N1 Ti1 (#225), Al hopping between interstitial positions | r2SCAN (remark: not checked against measurements) | activation energy for migration in three dimensions 1.89 eV | transition-state solution energy of Al, highest saddle, vs. elemental bulk Al 10.07 eV
second transition state in the aqueous cleavage of the Si-O bond of Si(OH)-O at a corner of the cage Si4O6, whose other corners bear H (a cluster model of SiO2) by acid hydrolysis with H3O⁺, 3 further explicit waters, etchant at 1 mol/L, associative path; at this point: Si-O breaks and 2 H transfers | ωB97M-V/SMD//B3LYP-D4 | Si(central)–O(leaving) Wiberg index 0.40 | IAO partial charge of the central Si 1.89 e | q<sub>IAO</sub>(leaving O) -0.90 e